Crystal, Case, Method, Site spin magnetisation (Voronoi-cell integration) [electrons]
cubic boron nitride, "substitutional Mn impurity at the B site (Mn_B), charge +1, spin 1/2, about D2d symmetry, nucleus: Mn with 4 N at 1.75 Å, part of the defect and with the most spin", r2SCAN on HSE06 geometries, 0.979